Simulation summary

[DFT-r2SCAN] Cr3Si-type Ta3Pt: atomic volume = 17 Å³/atom
[DFT-r2SCAN] MgPd6Au5 (space group Cmmm): atomic volume = 16 Å³/atom